Simulation summary

amorphous In-Ga oxide (In:Ga = 1:2), O atom (bonded to 2 Ga; 3.40 Å from the defect) at an O vacancy holding one H (charge -1; as H on metal; the missing O was bonded to 3 Ga; nearest metals Ga at 1.9 Å, Ga at 2.2 Å, Ga at 2.5 Å, Ga at 2.5 Å and Ga at 2.9 Å)
functional: HSE06 on r2SCAN geometries
remark: such values missed their lab check; a learned potential made the glass; metals trap two of the electrons, and in HSE06 such forms are almost never as stable as charge +1; includes a lasting rearrangement of the glass
¹⁷O quadrupolar coupling constant C_Q: -6.70 MHz

amorphous gallium zinc oxide with an atomic Ga:Zn ratio of 1:5, O atom (bonded to 4 Zn at 1.87 to 2.07 Å), quenched sample no. 4, free of defects
functional: LAK on r2SCAN geometries
remark: such values missed their lab check; a learned potential made the glass
¹⁷O quadrupolar coupling constant C_Q: -2.17 MHz

amorphous gallium zinc oxide with an atomic Ga:Zn ratio of 1:2, O atom (bonded to 1 Ga and 3 Zn; 2.74 Å from the defect) at an O vacancy holding one H (charge -1; as H on metal; the missing O was bonded to 1 Ga and 3 Zn; nearest metals Ga at 1.8 Å, Zn at 2.1 Å, Zn at 2.2 Å, Zn at 2.8 Å and Zn at 3.2 Å)
functional: r2SCAN
remark: such values missed their lab check; a learned potential made the glass; metals trap two of the electrons, and in HSE06 such forms are almost never as stable as charge +1
¹⁷O quadrupolar coupling constant C_Q: 2.82 MHz
η (EFG): 0.83

amorphous indium zinc oxide with an atomic In:Zn ratio of 5:1, O atom (bonded to 3 In and 1 Zn; 3.69 Å from the defect) at interstitial H (charge +1; as a hydroxyl; nearest metals Zn at 2.4 Å, In at 2.6 Å, In at 2.7 Å, In at 3.0 Å and In at 3.1 Å)
functional: LAK on r2SCAN geometries
remark: such values missed their lab check; a learned potential made the glass
¹⁷O quadrupolar coupling constant C_Q: 3.34 MHz

amorphous In-Ga-Zn oxide (In:Ga:Zn = 2:1:3), O atom (bonded to 2 In and 2 Zn; to 2 In and 1 Zn without the defect; 3.89 Å from the defect) at interstitial H (charge -1; as a hydroxyl; nearest metals Zn at 2.5 Å, In at 2.5 Å, Zn at 2.5 Å, Zn at 2.6 Å and In at 2.7 Å)
functional: HSE06 on r2SCAN geometries
remark: such values missed their lab check; a learned potential made the glass; it may ionize in a larger cell; metals trap two of the electrons, and in HSE06 such forms are almost never as stable as charge +1
¹⁷O quadrupolar coupling constant C_Q: 3.37 MHz

In-Ga-Zn oxide (amorphous, 1:1:2 metal atomic ratio), O atom (bonded to 1 In, 1 Ga and 2 Zn at 1.86 to 2.32 Å), quenched sample no. 8, free of defects
functional: r2SCAN with semicore states
remark: such values missed their lab check; a learned potential made the glass
¹⁷O quadrupolar coupling constant C_Q: 3.81 MHz

In-Ga-Zn oxide (amorphous, 1:4:1 metal atomic ratio), O atom (bonded to 3 Ga; 3.61 Å from the defect) at an O vacancy holding two H (charge +2; as one H on metal and a hydroxyl; the missing O was bonded to 1 In, 1 Ga and 2 Zn; nearest metals Zn at 1.9 Å, Zn at 2.0 Å, Ga at 2.2 Å, In at 2.4 Å and Ga at 3.5 Å)
functional: LAK on r2SCAN geometries
remark: such values missed their lab check; a learned potential made the glass; the structure isn't a minimum in HSE06
¹⁷O quadrupolar coupling constant C_Q: 5.25 MHz

amorphous indium zinc oxide with an atomic In:Zn ratio of 1:2, O atom (bonded to 2 In and 2 Zn; to 2 In and 3 Zn without the defect; 2.87 Å from the defect) at an O vacancy holding two H (charge 0; as two H on metals; the missing O was bonded to 2 In and 2 Zn; nearest metals In at 2.1 Å, Zn at 2.2 Å, Zn at 2.4 Å, In at 2.8 Å and Zn at 3.0 Å)
functional: LAK on r2SCAN geometries
remark: such values missed their lab check; a learned potential made the glass; includes a lasting rearrangement of the glass
¹⁷O quadrupolar coupling constant C_Q: 1.49 MHz

amorphous gallium zinc oxide with an atomic Ga:Zn ratio of 2:1, O atom (bonded to 2 Ga and 1 Zn; 2.83 Å from the defect) at interstitial H (charge -1; as H on metal; nearest metals Ga at 1.6 Å, Ga at 2.5 Å, Ga at 2.9 Å, Ga at 3.0 Å and Ga at 3.2 Å)
functional: LAK on r2SCAN geometries
remark: such values missed their lab check; a learned potential made the glass; usually not the lowest form at this charge
¹⁷O quadrupolar coupling constant C_Q: 5.70 MHz

amorphous indium gallium oxide with an atomic In:Ga ratio of 1:5, O atom (bonded to 1 In and 2 Ga at 1.85 to 2.22 Å), quenched sample no. 8, free of defects
functional: LAK on r2SCAN geometries
remark: such values missed their lab check; a learned potential made the glass
¹⁷O quadrupolar coupling constant C_Q: -5.24 MHz

amorphous In-Ga-Zn oxide (In:Ga:Zn = 2:3:1), O atom (bonded to 2 In and 1 Ga at 1.85 to 2.14 Å), defect-free, quenched sample 4
functional: r2SCAN with semicore states
remark: such values missed their lab check; a learned potential made the glass
¹⁷O quadrupolar coupling constant C_Q: 4.71 MHz

amorphous Ga-Zn oxide (Ga:Zn = 5:1), O atom (bonded to 3 Ga; 2.60 Å from the defect) at interstitial H (charge +1; as a hydroxyl; nearest metals Ga at 2.3 Å, Ga at 2.3 Å, Ga at 2.5 Å, Ga at 3.3 Å and Ga at 3.3 Å)
functional: HSE06 on r2SCAN geometries
remark: such values missed their lab check; a learned potential made the glass
¹⁷O quadrupolar coupling constant C_Q: 6.09 MHz